| Crystal | Method | Density of states N(E) averaged over approximately EF ± 0.4 eV [states/eV per atom] |
|---|---|---|
| bcc Au | DFT-PBEsol | 0.277 |